| compound | space group | system | method | remark | result |
|---|---|---|---|---|---|
| BaRhGe3 | I4mm, #107 | crystal structure from r2SCAN | HSE06 + Boltzmann transport with a constant mean free path | the same calculation in r2SCAN missed its lab check; a component's sign depends on the scattering that is assumed | weak-field ordinary Hall coefficient at 295 K with the magnetic field along the a axis 0.470 ×10⁻¹⁰ m³/C; weak-field ordinary Hall constant at 295 K for a c-axis field (positive if hole-like) 2.71 ×10⁻¹⁰ m³/C; directional mean of the ordinary Hall coefficient for ωcτ ≪ 1 at 295 K (RH < 0 for electrons) 1.22 ×10⁻¹⁰ m³/C |
| Mo | Im-3m, #229 | freestanding 1.34-nm-thick (110)-oriented thin film, 6 atomic layers thick, [1-1-1] transport direction, T = 300 K | r2SCAN meta-GGA | not checked against measurements | ballistic conductance per unit width 22.8 G₀/nm; G_ballistic/A 1.32 ×10¹⁵ S/m²; ballistic conductance per area normalized to the bulk value 1.10; fraction of bulk conductivity at the same constant scattering time 0.929 |
| quartz (SiO2) | P3_221, #154 | beryllium incorporated on the silicon sublattice (Be_Si), ground-state structure at each charge state q | DD-r2SCAN | not checked against measurements | V_rel (q = -2, EF = VBM) -3.1 Å^3; relaxation volume ΔV_rel of the -2 charge state, Fermi energy at the conduction band edge -44.4 Å^3; slope of defect formation energy vs. (001) biaxial tensile strain, charge state -2, Fermi level at VBM -3 meV/%; strain derivative of the defect formation energy under uniaxial tension along [100], charge state -2, Fermi level at the VBM -1 meV/% |
| 4H-SiC | - | silicon self-interstitial (Si_i), 4H polytype, charge -2, C1 symmetry, local vibrational mode: the 2nd highest of 4 found about its light atoms, mostly of atoms other than the defect's Si | r2SCAN meta-GGA | further local modes may be missing; may lie within the host's longitudinal optical band | isotopic shift Δν in the harmonic approximation (³⁰Si relative to ²⁸Si at the Si atom of the defect) -1.5 cm-1 |
| amorphous In-Ga-Zn oxide (In:Ga:Zn = 1:1:4) | - | O atom (bonded to 1 Ga and 2 Zn; 3.14 Å from the defect) at interstitial H (charge -1; as H on metal; nearest metals Zn at 1.7 Å, In at 1.8 Å, Zn at 2.6 Å, Ga at 3.2 Å and Zn at 3.2 Å) | r2SCAN meta-GGA | not checked against measurements; a learned potential made the glass; usually not the lowest form at this charge; without the cell's charged background, about 0.2 eV higher per unit of positive charge; with the core hole its sign may differ | O 1s XPS binding energy shift (initial-state approximation) referenced to the mean of all O sites in the defect-free film -0.19 eV; initial-state ΔBE(O 1s) vs. the same atom without the defect 0.04 eV |
| wurtzite AlN with B on 25% of the cation sites | - | stress-free, one quasi-random Al36B12N48 cell | r2SCAN meta-GGA | not checked against measurements | lattice constant a 2.976 angstrom; c-axis length 4.807 angstrom |
| CF2 on the unpassivated (111) face of bixbyite-phase In2O3 | - | molecular adsorption, coverage 0.56 nm⁻² | r2SCAN+rVV10 | electrons probably enter the slab's conduction band, so it's sensitive to the cell and method; a lower structure may have been missed; a bond of the surface opens | nonlocal dispersion contribution to the adsorption energy -0.23 eV; ΔZPE_ads 0.15 eV; highest-frequency harmonic mode of the adsorbate 1125 cm-1 |
| Ta | Im-3m, #229 | (112)[-1-11] shear at a constant hydrostatic pressure of 4 GPa, other stress components relaxed, stress and strain relative to the hydrostatic state | r2SCAN meta-GGA | past the first instability in r2SCAN | τ_true(γ = 17.5%) 6.58 GPa; τ_true(γ = 19.3%) 6.62 GPa; τ_true(γ = 21%) 6.59 GPa; τ_true(γ = 22.8%) 6.41 GPa; τ_true(γ = 24.5%) 5.93 GPa |
| amorphous 1:1:2 indium-gallium-zinc oxide | - | Ga atom (bonded to 4 O; 3.46 Å from the defect) at an O vacancy (charge +2; the missing O was bonded to 2 Ga and 1 Zn; nearest metals Ga at 2.1 Å, Zn at 2.4 Å, Zn at 3.1 Å, Ga at 3.2 Å and Zn at 3.5 Å) | r2SCAN meta-GGA | such values missed their lab check; a learned potential made the glass | ⁷¹Ga quadrupole coupling constant (C_Q) -4.0 MHz; η (EFG) 0.29 |
| near-interface regular oxygen atom, a-Al2O3 on a-InGa3Zn2O8 | - | 2.8 Å into the amorphous InGa3Zn2O8 from interface 2, total charge +1, reaction: O-H → H on another O, sought towards the channel's middle | HISS + transition-state theory with a kT/h prefactor | one path at one site in one model; not checked against measurements | decadic logarithm of the forward rate constant in 1/s, corrected for zero-point energy, at 125 °C 9.6; decadic logarithm of the forward rate constant in 1/s, corrected for zero-point energy, at 400 °C 11.2 |
| amorphous InGaZnO4 of low density (5.53 g/cm³) | - | O atom (bonded to 2 In and 2 Zn; to 2 In and 1 Zn without the defect; 3.33 Å from the defect) at an O vacancy (charge +2; the missing O was bonded to 2 In and 1 Ga; nearest metals In at 2.1 Å, In at 2.5 Å, Ga at 2.6 Å, Ga at 3.2 Å and Zn at 3.6 Å) | r2SCAN meta-GGA | such values missed their lab check; a learned potential made the glass; includes a lasting rearrangement of the glass | ¹⁷O quadrupolar coupling constant C_Q 2.89 MHz; η (EFG) 0.40 |
| isolated neutral As–Pt atom pair | - | energetically most favorable electronic state identified | scalar-relativistic r2SCAN | - | highest occupied orbital eigenvalue εH at 1.4 Å -4.35 eV; highest occupied orbital eigenvalue εH at 1.5 Å -4.36 eV; highest occupied orbital eigenvalue εH at 1.6 Å -4.43 eV; highest occupied orbital eigenvalue εH at 1.8 Å -4.65 eV; highest occupied orbital eigenvalue εH at 2 Å -4.92 eV |